{"formula": "(0001)-oriented Cu7Ge surface", "sg": "P-6m2, #187", "xc": "DFT-r2SCAN", "remark": "on the Cu side of (0001), next to Cu", "energy barrier for dissociating gaseous H2 on the surface (r²SCAN) [eV]": 0.44, "r2SCAN transition-state energy for H2 dissociation [eV]": 0.44, "final-state energy for H2 dissociation onto adjacent sites (r2SCAN) [eV]": -0.33}
{"formula": "WSiO5", "sg": "P4/n, #85", "xc": "DFT-r2SCAN", "net magnetic moment μ [μB per atom]": 0.00}
{"formula": "Zr4BN2", "sg": "C2/m", "case": "(20-1) surface", "xc": "DFT-r2SCAN", "surface energy γ [J/m2]": 1.96}
{"formula": "(010)-oriented monoclinic Cu2SiS3 surface", "sg": "Cc, #9", "xc": "DFT-r2SCAN", "surface energy γ [J/m2]": 0.49}
{"formula": "K2ZnSiO4", "sg": "Pca21", "case": "(010) surface", "xc": "DFT-r2SCAN", "surface energy γ [J/m2]": 0.78}
{"formula": "(11-1)-oriented Ra5ScO6 surface", "sg": "C2/m, #12", "xc": "DFT-r2SCAN", "remark": "on (11−1), next to O and Ra, at a higher saddle than the lowest, with the bond at 0.94 Å", "r2SCAN transition-state energy for H2 dissociation [eV]": 0.25}
{"formula": "Dy4Ni3Ge", "sg": "Pmm2, #25", "xc": "r²SCAN+rVV10", "remark": "4f moments left out", "net magnetic moment μ [μB per atom]": 0.00}
{"formula": "NiPt4", "sg": "I4/m, #87", "xc": "DFT-r2SCAN", "net magnetic moment μ [μB per atom]": 0.50}
{"formula": "AlNbO4", "sg": "I4_1md, #109", "xc": "DFT-r2SCAN", "crystallographic density D_x [g cm⁻³]": 4.93, "E_compound − E_competing phases [meV/atom]": 58, "cohesive energy E_c [eV/atom]": 6.60}
{"formula": "GeSCl2", "sg": "Pnna, #52", "xc": "r²SCAN+rVV10", "crystallographic density D_x [g cm⁻³]": 2.72, "E_compound − E_competing phases [meV/atom]": 8, "cohesive energy E_c [eV/atom]": 3.30}
{"formula": "SrEr2O4", "sg": "Pnma, #62", "case": "atoms: as cut, against: water", "xc": "G0W0@r²SCAN", "remark": "4f levels left out", "one-shot GW band gap [eV]": 6.17}
{"formula": "Nb4AlC2", "sg": "Cmcm, #63", "xc": "r²SCAN+rVV10", "ΔH_f [eV/atom]": -0.56}